DFT results

[r2SCAN] CaMn2Al9 (P6/mmm): (ρλ)_max (worst transport axis) = 136 ×10⁻¹⁶ Ω m²
[r2SCAN] Al8ZrSc3 (#160): (ρλ)_max (worst transport axis) = 33.5 ×10⁻¹⁶ Ω m²
[r2SCAN] AgPd2Sr4 (#8): (ρλ)_max (worst transport axis) = 53.1 ×10⁻¹⁶ Ω m²
[r2SCAN] OsMn3Ta2 (#166): (ρλ)_max (worst transport axis) = 15.4 ×10⁻¹⁶ Ω m²
[r²SCAN+rVV10] Nb2AuSe6 (#12): (ρλ)_max (worst transport axis) = 243 ×10⁻¹⁶ Ω m²
[r2SCAN] Sc12Cu5Bi (Immm): (ρλ)_max (worst transport axis) = 60.6 ×10⁻¹⁶ Ω m², current spin polarization = 11 %
[r2SCAN] LaMgIr2Ge2 (P-3m1): (ρλ)_max (worst transport axis) = 26.6 ×10⁻¹⁶ Ω m²
[r2SCAN] Ra3Bi2MgO9 (P-3m1): (ρλ)_max (worst transport axis) = 696 ×10⁻¹⁶ Ω m²
[r2SCAN] Ga3Pd3Sc (#148): (ρλ)_max (worst transport axis) = 29.4 ×10⁻¹⁶ Ω m²
[r2SCAN] Ru5MoSc2B2 (#127): (ρλ)_max (worst transport axis) = 24.2 ×10⁻¹⁶ Ω m²
[r2SCAN] Ni2Nb3 (#139): (ρλ)_max (worst transport axis) = 18.8 ×10⁻¹⁶ Ω m²
[r²SCAN+rVV10] Ca2BN (#12): (ρλ)_max (worst transport axis) = 56.6 ×10⁻¹⁶ Ω m²
[r²SCAN+U] CrAg2H2F8 (#12): (ρλ)_max (worst transport axis) = 124 ×10⁻¹⁶ Ω m², current spin polarization = 100 %
[r²SCAN+rVV10] BiSnSb (#156): (ρλ)_max (worst transport axis) = 8.17 ×10⁻¹⁶ Ω m²
[r2SCAN] Ga6YCa2 (#191): (ρλ)_max (worst transport axis) = 26.6 ×10⁻¹⁶ Ω m²
[r2SCAN] Pt2PaLaGe2 (#164): (ρλ)_max (worst transport axis) = 120 ×10⁻¹⁶ Ω m²